Formula	Space group	Case	Theory	Result
AlAuS2 (110)	P2/c	6.3 Å slab	PET-OMAD-S (machine-learned potential)	surface energy 0.50 J m⁻²
Mg6Rh2Pt	P-3m1	Ni substituting for Rh, 1 in 8	DFT (LDA)	electronic density of states near the Fermi level (within about 0.4 eV) 0.360 states/eV per atom
Pb8S3SeTe4	R-3m	Cd-on-Pb substitution (next to 2 S, 1 Se and 3 Te), site fraction 1/16	HSEsol	computed largest energy gap near the Fermi level 0.791 eV; computed energy gap between occupied and unoccupied states 0.791 eV
Ga4CdSb4S	R3m	-	hybrid DFT (HSE06)	lattice constant a 4.313 Å; c 52.63 Å; crystal density 5.348 g/cm³; average nearest-neighbor distance 2.579 Å; shortest interatomic distance 2.318 Å
Sr2SeBr2	R-3m	nanosheet, 1-layer	rVV10	ΔH_f -2.23 eV atom⁻¹
BiCuS2 (100)	Fdd2	7.6 Å slab	vdW-DF3-opt1	E_vac − E_CBM 3.57 eV
Hf3S2SeTe3	-	neutral Se antisite on the Te site in a sheet, 36-atom supercell	DFT (LDA)	ionization energy 5.03 eV
Cd2OS	P3m1	neutral missing O atom, 36-atom supercell, referenced to the pure elements	r2SCAN+D4	E_f 2.80 eV
CuCsF3	P4/mbm	-	PBEsol+D3	net magnetization 0.02 μ_B/atom
AlLa2Mg (110)	Fm-3m	8.1 Å slab	HSE12s	computed energy band gap 0.00 eV
NiCaSi2	-	(11-20) surface slab, around 8 Å in thickness, indices relative to the ordered structure's axes	HSE03+SOC	computed energy band gap 0.00 eV
Ru3IrDy2Si4	C222	-	DFT (r2SCAN)	computed energy band gap 0.00 eV